Q: What does PBEsol+D3(BJ) give for RbTl4AgO2S in P4/mmm (remark: doubtful: it includes the strain energy of another functional's geometry)?
A: The excess enthalpy over a mechanical mixture of P4/mmm Rb5AgO2S and P4/mmm Tl5AgO2S is 3.698 meV per atom.

Q: What does MS0 give for Rb2Tl3AgO2S in Pmm2 (remark: doubtful: the cell and its end members may not have kept one structure)?
A: The excess enthalpy over a mechanical mixture of P4/mmm Rb5AgO2S and P4/mmm Tl5AgO2S is -9.078 meV per atom.